DFT results

Sb3AlGa2P2As4 (space group Cm) / PBEsol / energy of mixing from Sb3Ga3P2As4 and Sb3Al3P2As4 in the Cm structure: 1.783 meV/atom